Simulation summary

Task: estimate the phonons alone in PBEsol, with the spins held in order, at 300 K result for half-Heusler MnNiSb (F-43m).
Answer: electron-phonon resistivity ρe-ph at T = 300 K 9.19 μΩ cm and electron mean free path due to electron-phonon scattering at 300 K 17.0 nm
As measured, it has a resistivity of 60 μΩ cm (C1_b half-Heusler, approximate).